Calculated properties

Q: What does PBE0-D3(BJ)//ωB97X-D3(BJ) give for the reactant complex of the gas-phase protolysis MoH2(EtCp)2 + HCOOH → MoH2(EtCp)(HCOO) + EtCpH (singlet; EtCpH: 1-ethylcyclopentadiene) (remark: not checked against measurements)?
A: The enthalpy at 298 K relative to the separated reactants is -42.6 kJ/mol.

Task: estimate the HSE06 ΔSCF on r2SCAN geometries result for a nearest-neighbor V_O–Sb_Ge pair in rutile GeO₂ (charge +1, atom: Sb with 5 O at 2.00 to 2.11 Å, part of the defect) (remark: such values missed their lab check, which had only other elements).
Answer: core-level Sb 3d binding-energy shift (relative to Sb on Ge's site at charge +1) -1.15 eV

Q: What does HSE06-D3(BJ)//r2SCAN+rVV10 give for the reaction Fe(NH3)* + 2 Cl* → Fe vacancy + FeCl2(NH3)(g) at a top Fe atom (originally bonded to 5 Cl) on FeCl2(10-14) (1.50 nm² cell) (remark: not checked against measurements; includes a rearrangement of the surface; the vacancy's form may be peculiar to r2SCAN+rVV10)?
A: The desorption energy of the etch product is 3.38 eV.

Q: What does PBEsol on r2SCAN geometries give for an Hf atom dissolved interstitially in amorphous Pd₈₀Si₂₀ (optimized from starting points in the largest free-volume pockets, avg. over sites) (remark: not checked against measurements; a learned potential made the glass; other atoms move most in some hops)?
A: The solution energy at the easiest hop's saddle (against bulk Hf) is -0.48 eV.

Q: What does r2SCAN+rVV10 give for the reaction (O)2BCl* + H2O → (O)2B(OH)* + HCl (co-reactant's ligand exchange; following O-H* + BCl3 → O-BCl2* + HCl and then O-H* + O-BCl2* → (O)2BCl* + HCl; the grafted B is bonded to two O of the surface) on SiO₂ (amorphous, OH coverage 4.1 nm⁻²) (1.45 nm² supercell) (remark: one patch of a glass that a learned potential made; charges from the smooth valence density)?
A: The Bader charge of the reacting B atom at the transition state is 2.37 e and the Bader charge of the reacting Cl atom at the transition state is -0.68 e.

Q: What does PBEsol + non-self-consistent spin-orbit coupling on rescaled r2SCAN geometries give for a free-standing 1.91 nm thick (10-10) film of Re (P6₃/mmc, no. 194) (16 atomic layers, both surfaces Re-terminated and cleaved 0.80 Å above the next layer, T = 300 K, transport along [12̄10]) (remark: not checked against measurements)?
A: The ballistic conductance per width is 21.3 G₀/nm, the ballistic conductance per cross-sectional area is 0.868 ×10¹⁵ S/m², the ratio to the bulk's ballistic conductance per area is 0.892 and the ratio to the bulk's conductivity (at the same constant relaxation time) is 0.705.

Task: estimate the r2SCAN+rVV10 result for C-doped tetragonal (P42/nmc) Hf₀.₅Zr₀.₅O₂ with C on 1.56% of anion sites and charge-compensating O vacancies on 1.56% of O sites (stress-free, Hf₁₆Zr₁₆CO₆₂ SQS supercell, one configuration) (remark: not checked against measurements).
Answer: theoretical band gap (counting any defect levels) 3.2 eV

Q: What does DFT-HSE06 give for O interstitial in amorphous InGaZnO₄ (cooling rate 270 K/ps) (site that relaxes to a peroxide ion in charge state 0, with one O bonded to two Ga at 1.98 and 2.12 Å and the second O to two In at 2.09 and 2.22 Å) (remark: a learned potential made the glass; not checked against measurements, and a related check on crystals missed; a single hole may be bound too weakly; one site in one model; includes a lasting rearrangement of the glass; a lower form of another sort isn't counted)?
A: The effective correlation energy U is -1.19 eV.

Task: estimate the HSE06 on r2SCAN+rVV10 geometries result for Al₀.₆₇Sc₀.₃₃N with dual cation substitution by Zn (2.08%) and Hf (2.08%) in the layered-hexagonal (h-BN-type) phase, layers held planar (stress-free, Al₃₀Sc₁₆HfZnN₄₈ SQS supercell, one configuration) (remark: not checked against measurements).
Answer: energy relative to the wurtzite phase 66.2 meV per formula unit

Task: estimate the harmonic transition-state theory on r2SCAN+rVV10//rev-vdW-DF2 result for the reaction Cu(dmap)* + H* → Cu* + Hdmap* on Al/Cu-terminated η2-CuAl(001) (axes b < c < a) (Hdmap: 1-dimethylamino-2-propanol, dmap: 1-dimethylamino-2-propoxide) (remark: the same calculation in rev-vdW-DF2 missed its lab check on barriers; the saddle is only one stage's, and another may be higher; DFT didn't follow the whole path).
Answer: log10 of the forward rate constant in s⁻¹ (200 °C, per site at unit coverages) -11.3, log10 of the forward rate constant in s⁻¹ (300 °C, per site at unit coverages) -7.0, log10 of the forward rate constant in s⁻¹ (400 °C, per site at unit coverages) -4.1 and log10 of the backward rate constant in s⁻¹ (300 °C, per site at unit coverages) 5.6

Q: What does r2SCAN on HSE06 geometries give for a nearest-neighbor Na_Mg–N_O pair in periclase (MgO) (charge +1, spin 1/2, about Cs symmetry, nucleus: O with 6 Mg at 2.09 to 2.17 Å, 2.7 Å from the atom with the most spin, mean of 2 alike) (remark: this charge is never the stable one)?
A: The net spin on the atom (in its Voronoi cell) is 0.031 electrons.

Task: estimate the transition-state theory with Eckart tunneling on PBE0-D3(BJ)//ωB97X-D3(BJ) result for gas-phase oxidative addition of SiH₂Cl₂ at the rhodium complex Rh(acac)(cod) to form Rh(SiH₂Cl)(acac)(cod)Cl (acac: acetylacetonate, cod: 1,5-cyclooctadiene) (remark: the same calculation in ωB97M-V missed its lab check on rates; a lower saddle may exist; may be far slower at low pressure).
Answer: log10 of the rate constant in cm³ molecule⁻¹ s⁻¹ (100 °C, high-pressure limit) -24.8, log10 of the rate constant in cm³ molecule⁻¹ s⁻¹ (200 °C, high-pressure limit) -22.9, log10 of the rate constant in cm³ molecule⁻¹ s⁻¹ (300 °C, high-pressure limit) -21.7 and log10 of the rate constant in cm³ molecule⁻¹ s⁻¹ (400 °C, high-pressure limit) -20.7